compound & case & method & remark & adsorption energy E$_{ads}$ of C referenced to CH$_{4}$(g) − 2 H$_{2}$(g) (negative when exothermic) [eV] \\
\hline
atomic carbon adsorbed on the silicon-terminated (110) surface of Mo$_{3}$Si & 1.5 C atoms/nm², most stable site & rev-vdW-DF2 & this method missed its lab check on pure metals & 2.39 \\